First-principles data

| formula | symmetry | case | method | remark | result |
|---|---|---|---|---|---|
| MnBe2As2 | P-3m1 | interstitial H | r2SCAN | - | interstitial hydrogen binding energy -1.35 eV; volume occupied by a single inserted H atom 13.6 Å³; change in total magnetic moment of the cell on adding one H atom 1 μ_B |
| WNiB2 | Cmcm | H interstitial | r2SCAN | - | interstitial hydrogen binding energy -1.37 eV; volume occupied by a single inserted H atom 2.8 Å³; change in total magnetic moment of the cell on adding one H atom 0.50 μ_B |
| Zr11N15 | C2/m | H interstitial | r2SCAN | - | interstitial hydrogen binding energy 2.06 eV; volume occupied by a single inserted H atom 1.9 Å³; change in total magnetic moment of the cell on adding one H atom 0.00 μ_B |
| CoOs3As8 | C2/m | interstitial H | r2SCAN | in a cell of 12 atoms | interstitial hydrogen binding energy -0.85 eV; volume occupied by a single inserted H atom 4.1 Å³ |
| LaRu2SiN | Cmcm | H interstitial | r2SCAN | - | interstitial hydrogen binding energy -0.31 eV; volume occupied by a single inserted H atom 2.3 Å³; change in total magnetic moment of the cell on adding one H atom 0.00 μ_B |
| D8m pentamolybdenum trisilicide | - | H interstitial | r2SCAN | - | interstitial hydrogen binding energy -0.75 eV; volume occupied by a single inserted H atom 3.0 Å³; change in total magnetic moment of the cell on adding one H atom 0.00 μ_B |
| Mn3FeSi4 | R3 | interstitial H | r2SCAN | - | interstitial hydrogen binding energy -0.64 eV; volume occupied by a single inserted H atom 1.4 Å³; change in total magnetic moment of the cell on adding one H atom -0.66 μ_B; loss of net moment upon insertion of a single hydrogen atom 0.66 μ_B |
| Zn17Hf18N36 | P3m1 | H interstitial | r2SCAN | - | interstitial hydrogen binding energy 2.27 eV; volume occupied by a single inserted H atom 0.4 Å³; change in total magnetic moment of the cell on adding one H atom 0.00 μ_B |